Simulation summary

According to r2SCAN meta-GGA, RaFeN3 (Cmcm) has a heat of formation of -0.47 eV per atom.
At the r2SCAN meta-GGA level, ScHf2P (No. 63) shows a maximum ρλ over the transport axes of 69.9 ×10⁻¹⁶ Ω m² and a spin polarization P of the electric current of 22 %.
At the r2SCAN meta-GGA level, CsHg2 (No. 74) shows a volume-normalised absorption cross-section of a small spherical particle in water over 400–700 nm of 12 μm²/μm³ and a volume-normalised absorption cross-section of a small spherical particle in water over 700–1350 nm of 18 μm²/μm³.
According to r2SCAN meta-GGA, Rb2SrCaF6 (No. 14) has a me* of 0.52 m_0.
According to r2SCAN meta-GGA, LiInZrSe3 (No. 63) has a Vzz(Li) of -0.101 ×10²¹ V/m², a Li quadrupolar asymmetry parameter ηQ of 0.15, a magnitude of the Li quadrupole coupling constant of 0.098 MHz, a highest nuclear quadrupole resonance frequency of lithium of 0.049 MHz, a Vzz(In) of -3.78 ×10²¹ V/m² and an In quadrupolar asymmetry parameter ηQ of 0.34.
According to r2SCAN meta-GGA, Sr2Pt3SnGe4 (No. 115) has a mean atomic volume of 20.7 A^3/atom.
At the r2SCAN meta-GGA level, Na2LiCdF6 (No. 14) shows a site-projected magnetic moment of Cd of 0.20 μ_B.
At the r2SCAN meta-GGA level, Pd9AgAl2 (No. 123) shows a maximum ρλ over the transport axes of 12.9 ×10⁻¹⁶ Ω m².